gold(III) phosphate (AuPO<sub>4</sub>) (#15) was studied in evGW0, where its calculated band-gap energy equals 4.65 eV.